Calculated properties

CSi2O6 (C222) by DFT-r2SCAN => effective mass of electrons 0.53 m_e